* α-Al2O3, Cu_i–Ca_Al, charge -1, spin 1/2, about C3 symmetry, nucleus: Al with 3 O at 1.78 Å and 1 Cu at 2.14 Å, with the most spin: DD-PBE0 on HSE06 geometries (remark: this charge is never the stable one; the isotropic part lacks core polarization) isotropic component of the aluminum-27 hyperfine interaction 1255 MHz, axial part b of the aluminum-27 hyperfine interaction (A∥ = A_iso + 2b) 38.8 MHz
* wurtzite AlN (space group P63mc), O on N's site next to O on N's site, charge -1, spin 1/2, about C1 symmetry, nucleus: Al with 4 N at 1.87 to 1.90 Å, 3.2 Å from the atom with the most spin: PBEsol on HSE06 geometries (remark: this charge is never the stable one; the isotropic part lacks core polarization) isotropic component of the aluminum-27 hyperfine interaction 35.8 MHz, axial part b of the aluminum-27 hyperfine interaction (A∥ = A_iso + 2b) 1.33 MHz